Computed values

Within PBEsol, a neutral Al antisite on the In site (Al(In)) in InAlN2 (P3m1) (36-atom supercell, referenced to the pure elements) (remark: doubtful: it includes the strain energy of another functional's geometry) is found to have an energy of formation of -3.2 eV.